Formula  Symmetry  Functional  G-modulus [GPa]  Young's modulus [GPa]  experimental value
corundum-type Cr2O3  -  r2SCAN+U  120  308  shear modulus = 123.2 GPa (α-Al2O3 type (trigonal), single crystal, 293 K, Hill average, ultrasonic pulse), Young's modulus = 276 GPa (possibly elevated)
jagüéite (Cu2Pd3Se4)  -  r2SCAN+rVV10  30  80  -
Ti2TaSi6  C222  DFT (r2SCAN)  144  336  -
LaAgSi2  No. 63  DFT (PBEsol)  61  151  -
NiSnS  No. 198  r2SCAN+rVV10  67  167  -
W23OsRh48  No. 6  DFT (r2SCAN)  150  387  -
Li2C2O4  No. 14  DFT (r2SCAN)  23  54  -
Dion–Jacobson layered perovskite CsSr2Nb3O10  -  DFT (r2SCAN)  54  137  -
HfPdSi  Pnma  DFT (r2SCAN)  101  256  -
Ti2Ni2Sn  No. 136  DFT (r2SCAN)  80  205  -
RbDySe4  No. 125  r2SCAN+rVV10  25  62  -
Ca16Sn15SiO48  No. 2  DFT (PBEsol)  83  212  -
LaMg10Pd2  No. 69  DFT (r2SCAN)  24  62  -
Y3IrGa3Ge2  P-62m  DFT (r2SCAN)  65  159  -
alpha-PbO2-type GeO2  -  DFT (PBEsol)  133  337  GeO2 (amorphous, glass): Young's modulus = 43.3 GPa; GeO2 (amorphous, vitreous): shear modulus = 18.9 GPa (77 K)
Sr4Ga6O12Se  I-43m  DFT (r2SCAN)  20  56  -